First-principles data

| crystal | system | functional | remark | result |
|---|---|---|---|---|
| bare α-Al2O3(0001) | surface Al atom (bonded to 6 O, and to Si of the adsorbate; 1.2 Å below the adsorbate-free surface's top heavy atom) beside reacted SiBr4 (split into Br3Si (on Al and O) and Br (on Al)), coverage 0.73 per nm² | HSE06 ΔSCF on r2SCAN+rVV10 geometries | its lab check passed, but had no case like this; other products may be lower | aluminum 2p3/2 core-electron binding energy shift (ΔCEBE) from the same level in the substrate 0.48 eV |
| clean AlN(101̄0) | surface Al atom (bonded to 3 N, and to Cl of the adsorbate; level with the adsorbate-free surface's top heavy atom; Al-N 1.79 to 1.92 Å, Al-adsorbate Cl 2.51 Å) beside reacted AlCl3 (split into AlCl2 (on Al and N) and Cl (on Al)), coverage 1.08 per nm² | r2SCAN ΔSCF on r2SCAN+rVV10 geometries | its lab check passed, but had no case like this; other products may be lower | aluminum 2p3/2 core-electron binding energy shift (ΔCEBE) from the same level in the substrate 0.74 eV; initial-state component of the Al 2p3/2 binding energy shift with respect to the substrate line 0.63 eV; final-state component of the Al 2p3/2 CLS (referenced to the substrate line) 0.11 eV |